Calculated properties

MS2 gives TiNbGe (P-62m) a density of states within about 0.2 eV of the Fermi energy of 0.683 states/eV per atom.

PBEsol predicts that VIrGa (P-62m) has a density of states within about 0.2 eV of the Fermi energy of 0.523 states/eV per atom, an arithmetic mean of the Voigt and Reuss shear moduli of 100.6 GPa, an aggregate Young's modulus Y (VRH) of 264.1 GPa, a c<sub>11</sub> of 405.2 GPa, a c<sub>12</sub> of 214.2 GPa and a c<sub>13</sub> of 118.7 GPa.